Task: estimate the DFT-r2SCAN result for SrRuIrSi2 (I-4m2).
Answer: mean density of states in a window of roughly ±0.2 eV centred on E_F 0.419 states/eV per atom